Calculated properties

1. HgCu2SiSe4 [#82]: PBE formation energy -0.27 eV/atom
2. Ti5Hf3N8 [#115]: SevenNet-l3i5 (machine-learned potential) formation energy -1.76 eV/atom
3. LuCeMgGe2 [#65]: SevenNet-l3i5 (machine-learned potential) formation energy -0.69 eV/atom
4. RbS2VO7 [#1]: PBE+U formation energy -2.12 eV/atom